Computed values

K4MgBr6 in R-3c | r2SCAN+rVV10 | main component Vzz of the EFG tensor at Mg: -0.024 ×10²¹ V/m² | EFG asymmetry parameter η at the Mg site: 0.00 | Mg quadrupolar coupling magnitude: 0.115 MHz | Mg NQR frequency ν_NQR (highest line): 0.034 MHz | main component Vzz of the EFG tensor at Br: 9.02 ×10²¹ V/m² | EFG asymmetry parameter η at the Br site: 0.30